Calculated properties

Crystal, Symmetry, System, Theory, Remark, Result
AlCl₂⁻ formation through loss of neutral SiH₃ in DEA to gaseous Al(SiH₃)Cl₂, -, -, ωB97M-V//ωB97X-D3(BJ), not checked against measurements, minimum energy thermochemically required for the reaction at 0 K 0.64 eV
"(2×2)-O/Ru(0001) (0.25 ML, hcp hollow)", -, "Cl atom (bonded to 3 Ru of the surface) of the adsorbed product of the step TiCl4 → TiCl3* + Cl*, surface concentration Γ = 0.99 nm⁻²", PBEsol ΔSCF on r2SCAN+rVV10 geometries, not checked against measurements; the product may have lower forms, Cl 2p3/2 binding energy shift relative to Cl bonded to Ti in gas-phase TiCl₄ (work function of the adsorbate-free surface added) -2.00 eV
gas-phase DI channel e⁻ + WCl₅(AsH₃) → 2e⁻ + WCl₄(AsH₃)⁺ + Cl, -, -, r2SCAN-D4//ωB97X-D3(BJ), not checked against measurements, minimum energy thermochemically required for the reaction at 0 K 10.37 eV
substitutional Al on the Zr site with a paired O vacancy at the 180° domain boundary on the (100) plane in polar Pca2₁ ZrO₂, -, "with the tetragonal pattern reversed and the polar layers in register, charge +1, defect at (0, 0, 0) and (-0.25, -0.25, 0.25) of the non-polar parent's cell, 3-fold O site, one defect per 51 Å² of wall, wall moving with oxygen crossing the cation plane", LDA on r2SCAN+rVV10 geometries, "not checked against measurements; the wall slides freely from some places; uncorrected for its images' field, which can attract the wall", "overall activation energy for the domain wall to cross the defect, easier direction 0.874 eV; maximum cumulative energy rise as the domain wall passes the defect, harder direction 0.970 eV"
CdTe (cadmium telluride), F4̄3m, "In substituting for Cd at the (111) coherent twin boundary, ortho-twin, in the +1 charge state", r²SCAN, -, "Bader charge of In at the site nearest the fault plane 0.87 e; nearest-neighbour distance of In at the site closest to the fault plane 2.83 angstrom; Q_Bader(In), far from the fault 0.86 e; shortest interatomic distance to In at a site far from the fault 2.829 angstrom"
Ru adatom on bare GaN(101̄0), -, -, transition-state theory on rev-vdW-DF2 with r2SCAN+rVV10's prefactor, the same calculation in r2SCAN+rVV10 missed its lab check on barriers, jump rate per path in the next-easiest direction after the easiest at 25 °C 2.2e-10 s⁻¹; jump rate per path in the next-easiest direction after the easiest at 100 °C 5.8e-06 s⁻¹; jump rate per path in the next-easiest direction after the easiest at 250 °C 0.64 s⁻¹; jump rate per path in the next-easiest direction after the easiest at 400 °C 400 s⁻¹
oxidation of the Si–H bond in the SiGe cluster model Si(GeH₃)(OH)₂–H by H₂O₂ in aqueous solution, -, "microsolvated by 3 additional H2O, c(etchant) = 1 mol/L, oxidation in multiple steps", ωB97M-V/SMD//B3LYP-D4, "this method missed its lab check; in ωB97M-V/SMD it lies below a neighboring minimum, so is no barrier from that side", "ΔG‡(TS1) vs. separated reactants (Si–O formation + H transfer, 25 °C) 69.5 kJ/mol"
HfZrO₄ (HZO), P1̄, "N_O defect, ordered alloy, Wyckoff 2i, site environment 1 Hf + 2 Zr + 1 O, d_avg = 2.20 Å", HSE06, a charge may not be stable; the host's gap may be too narrow; not checked against measurements, trap level Et − Ev (+/2+) 1.82 eV; trap depth Ec − Et (+/2+) 3.62 eV; trap level Et − Ev (0/+) 1.94 eV; trap depth Ec − Et (0/+) 3.51 eV; trap level Et − Ev (-/0) 2.07 eV; trap depth Ec − Et (-/0) 3.38 eV
cleavage of the Si–O bond by aqueous H₂F₃⁻ in the Si(OH)₂F-OSiH₃ cluster model of SiO₂, -, "3 additional explicit water molecules, 1 M etchant, associative mechanism", ωB97M-V/SMD//B3LYP-D4, this method missed its lab check, "complexation free energy at 25 °C (reactant complex minus separated reactants) 16.3 kJ/mol; Gibbs free energy of the first transition state (Si-F bond formation) relative to the separated reactants at 25 °C 31.8 kJ/mol; Gibbs free energy of the intermediate (adduct) relative to the separated reactants at 25 °C 5.2 kJ/mol; free energy at 25 °C of the transition state TS2 for Si–O cleavage with 2-fold H transfer relative to the reactants at infinite separation 28.8 kJ/mol; relative Gibbs energy of the post-reaction complex (25 °C, separated reactants as zero) 7.4 kJ/mol"
the reaction cyclo[CCCH2CH2CHCHCH2CH]* → cyclo[CCCH2CH2CCHCH2CH]* + H* on Rh(211), -, -, harmonic transition-state theory on rev-vdW-DF2, this method missed its lab check on barriers, "decadic logarithm of the forward rate coefficient in s⁻¹ at 200 °C 6.7; decadic logarithm of the forward rate coefficient in s⁻¹ at 300 °C 7.9; decadic logarithm of the forward rate coefficient in s⁻¹ at 400 °C 8.7; log10(k_rev/s⁻¹) at 300 °C, per site at unit coverages 9.0"
(101) surface of α-cristobalite SiO₂ with 4.9 Q³ silanols/nm², -, "band of the symmetric Ru-C stretch of CH bonded to two C and Ru (one mode per cell) at the reacting site after the step O-H* + RuCp2 → O-Ru(C5H5)* + CpH, computational cell 1.6 nm² in area", r2SCAN+rVV10, "such values missed their lab check in r2SCAN+rVV10; the product may have lower forms; less sure, as it couples to atoms that were held", harmonic frequency 433 cm⁻¹; harmonic wavenumber with deuterium substituted for hydrogen 407 cm⁻¹
porous organosilicate glass (SiCOH) with two methyl groups to three Si (modelled as Si27C18O45H54), -, "one Ar atom, at one cell's lowest site, centred 2.91 Å from the nearest atom of the undisturbed glass, closest contact Ar to H 3.00 Å", r2SCAN on r2SCAN+rVV10 geometries, not checked against measurements; the glass is a bond-switching model, energy of solution from the gas phase (negative if energetically favourable) -0.07 eV
aqueous complexation of [Al(H₂O)₆]³⁺ with the dianion C₄H₂O₄²⁻ yielding [Al(C₄H₂O₄)(H₂O)₄]⁺ plus 2 H₂O, -, "ligand, in any protonation state: maleate", PBE0-D3(BJ)/SMD//B3LYP-D4 with 12 explicit outer waters, the same calculation in ωB97M-V/SMD missed its lab check; the method's mean absolute error on like measurements is 2.2 log units, log10 of the association constant at 25 °C 7.3
clean Ge(001)-(2×1), -, "neutral Sn atom on Ge's site, slab model with a 1.28 nm² lateral cell", r2SCAN+rVV10, -, mean length of the Sn atom's bonds to the host (in the ninth atomic layer) 2.58 Å
free-standing (100) slab of polar orthorhombic (Pca21) HfO₂ with 8 cation layers, -, "polar axis ∥ c, adsorbate-free", r2SCAN+rVV10, not checked against measurements; the k-mesh can miss a band edge, "electron affinity from the bulk CBM, averaged over both surfaces 3.05 eV"
F interstitial in amorphous In-Ga-Zn-O (In:Ga:Zn = 10:1:1), -, "at a site where it rests at charge -1 as a fluoride ion, with F bonded to In at 2.20 Å, Ga at 2.22 Å, In at 2.25 Å, In at 2.47 Å, Fermi level at the conduction band minimum, against ½F2", HISS, a learned potential made the glass; not checked against measurements; one site in one model; includes a lasting rearrangement of the glass, E_f (q = -1) -3.16 eV
fragmentation of adsorbed CH₃NC(CH₂)N into CH₂CN and CH₃N adspecies on Al-terminated RuAl(100), -, -, RPBE//rev-vdW-DF2, not checked against measurements, "reaction energy E_rxn, non-interacting separate adsorbates 0.93 eV"
V_O with added N near the a-HfO₂/a-In₃GaZn₂O₈ interface, -, 0.1 angstroms inside the HfO₂ (amorphous) from interface 1, HSE06, one site in one model; shallow levels aren't counted; includes a wider rearrangement of the stack, equilibrium charge state for EF = E_VBM of a-In₃GaZn₂O₈ 4 e; stable charge q with the Fermi energy at the amorphous In₃GaZn₂O₈ conduction-band edge -1 e
isolated Ga⁰–Pb⁰ atom pair, -, "lowest electronic state found, unrestricted calculation", scalar-relativistic r2SCAN, -, ⟨S²⟩ value at R = 2.4 Å 3.76
"amorphous multicomponent oxide with In, Ga and Zn cations in a mole ratio of 2:1:2", -, "Zn atom (bonded to 3 O; to 4 O without the defect; 1.64 Å from the defect) at an O vacancy (charge 0; the missing O was bonded to 1 In, 1 Ga and 1 Zn; nearest metals Ga at 1.6 Å, Zn at 1.6 Å, In at 2.0 Å, In at 3.5 Å and Ga at 3.6 Å)", HSE06 on r2SCAN geometries, such values missed their lab check; a learned potential made the glass, zinc-67 quadrupolar coupling C_Q -16.0 MHz
beta-silicon nitride, -, "N_Si defect, N↑ − N↓ equivalent to 1 μB at q = 0 and 0 μB at q = -1, higher-lying local minimum at q = 0", DD-r2SCAN, such values missed their lab check, emission linewidth at 0 K for electron capture by the 0 charge state 0.70 eV; emission FWHM at 0 K for hole capture in charge state -1 0.66 eV
diamond cubic silicon, Fd3̄m, "V_Si–B_Si, defect charge 0, Cs point symmetry", PBEsol at r2SCAN's lattice, -, average distance between the defect B and its 3 neighbouring Si atoms in a supercell of 64 lattice sites sampled at a single k-point 2.028 angstrom
aqueous cleavage of the Ge-O bond of Ge(OH)3-OSiH3 (a cluster model of SiGe's oxide) by two HF, -, "3 additional explicit water molecules, 1 M preassociated etchant, associative pathway", LC-ωPBE-D3(BJ)/SMD//B3LYP-D4, this method missed its lab check, "free energy of adduct intermediate IM3 with respect to the isolated reactants at 25 °C 25.9 kJ/mol; ΔG(TS4) vs. separated reactants (H transfer, 25 °C) 37.0 kJ/mol; free energy ΔG of the fourth reaction intermediate referenced to infinitely separated reactants (adduct, 25 °C) 28.6 kJ/mol; ΔG of TS5 (Ge–O cleavage) vs. separated reactants at 25 °C 37.7 kJ/mol; relative Gibbs energy of the post-reaction complex (25 °C, separated reactants as zero) 11.4 kJ/mol"
pristine Cu(111), -, "reaction Ru(EtCp)2 → C14H17Ru* + H* (by C-H scission; Ru(EtCp)2 = bis(ethylcyclopentadienyl)ruthenium) at a full inhibitor layer of hexafluoroacetylacetone (enol) (bound by Hhfac → C5HO2F6* + ½ H2; 2.7 per nm²), less one molecule per cell,, 1.48 nm² surface unit cell, gas-phase pressure of 10 Pa", transition-state theory on r2SCAN+rVV10, "not checked against measurements; an unconfirmed saddle; the inhibitors move aside, over an unknown barrier; with estimated vibrations", Arrhenius activation energy of the surface reaction starting from the adsorbed state at 250 °C 1.49 eV; log10(A / s⁻¹) for the reaction from the adsorbed state at 250 °C 13.9; decadic logarithm of the rate coefficient in s⁻¹ for reaction out of the adsorbed state at 250 °C -0.5; log10(k_−1/s⁻¹) for the reverse step at 250 °C 1.9; lg of the reactive collision probability at the surface at 250 °C -6.0
substitutional In on one Si site 1.9 Å below the Si-terminated NbSi₂(101̄2) surface, -, -, r2SCAN+rVV10 on rescaled rev-vdW-DF2 geometries, the same calculation in rev-vdW-DF2 missed its lab check on pure metals; not fully relaxed, "substitutional impurity formation energy (μ_In set by gaseous InH₃ minus 3/2 H₂, μ_Si by bulk solid Si) 0.03 eV; energy of the impurity at this site relative to the same kind of site 4.1 Å deep (negative means more stable here) 0.23 eV"
MoOCl₃(ads) → MoCl₃(ads) + O(ads) on tetragonal MoSi₂(110) (Mo/Si termination), -, -, r2SCAN+rVV10//rev-vdW-DF2, "the same calculation in rev-vdW-DF2 missed its lab check; no saddle, as the path falls straight to the products", "energy barrier of the proposed pathway from the adsorbed reactant 0.37 eV; apparent barrier along the proposed path, referenced to the gas-phase reactant -4.31 eV"
Sb on the Si site at the coincidence interface between tetragonal MoSi₂(110) and Ti-terminated TiN(111), -, "Γ = 1/0.71 atoms/nm², 4:9 interface supercell, twisted by 0.1°, TiN lattice strained 0.9% and 0.6%", r²SCAN, "not checked against measurements; an idealized interface, with no sites tried inside the TiN; the conductor would break within itself first", "ΔE_seg (substitutional site in bulk MoSi₂ → TiN fracture surface, < 0 if bound) -3.21 eV"
Mo2N, I41/amd, "Ru migration by the vacancy mechanism, on Mo's site, paired with a vacancy of Mo, rich limits set by the pure elements or spontaneous vacancies, ignoring other compounds", optB86b-vdW on r2SCAN geometries, "the same calculation in r2SCAN missed its lab check; the host's order may not be its lowest; the perfect host can distort, which makes this less sure; may not be converged with the cell's size; a lower path may be missing; diffusion in real samples may be far faster", Q with thermal equilibrium vacancies (Mo-rich limit) 2.51 eV; Q with thermal equilibrium vacancies (N-rich limit) 2.26 eV
IrSb, P63/mmc, r2SCAN structure, GGA-PBEsol, the lattice has imaginary phonons at 295 K in one or more functionals, G/A (ballistic) across (0001) 0.841 ×10¹⁵ S/m²; G/A (ballistic) across (101̄0) 0.806 ×10¹⁵ S/m²; G/A (ballistic) across (112̄0) 0.781 ×10¹⁵ S/m²; G/A (ballistic) across (101̄1) 0.786 ×10¹⁵ S/m²
gas-phase reaction HfCl3Br → HfCl2Br + Cl, -, -, ωB97M(2)//PBE0-D3(BJ), not checked against measurements, ΔH_diss(298 K) of the bond 502.4 kJ/mol
"SrTiO₃ (perovskite, 4 f.u. cell, 1 Ba in place of Sr)", -, "(001) film at -2% biaxial strain, space group Cmm2, pseudocubic axes a ≤ b, single domain at 0 K and fixed strain", LDA, "the same calculation in r2SCAN+rVV10 missed its lab check; for one orientation of the dopants; the cell is polar, so this may be a frozen ferroelectric's response; omits the quantum motion that keeps real SrTiO3 non-polar", minimum eigenvalue of the total (electronic + ionic) dielectric tensor 59.0; intermediate principal value of the static permittivity tensor 93.9; static dielectric constant κ along the highest-permittivity principal axis 110
the bcc W(110) / about 10 Å of melt-quenched Ti3SiN4 / bcc W(110) junction, -, "the lowest in energy of 3 small samples, listed from the bottom up, close-packed rows parallel", GGA-PBEsol, the same calculation in r2SCAN missed its lab check; a learned potential made the glass, rigid-separation work at the weakest cleavage plane 4.15 J m-2; W_sep (relaxed) at the weakest rigid cut 2.54 J m-2; rigid W_sep between the lower W and the Ti₃SiN₄ 7.15 J m-2; rigid work of adhesion of the Ti₃SiN₄/top W interface 6.08 J m-2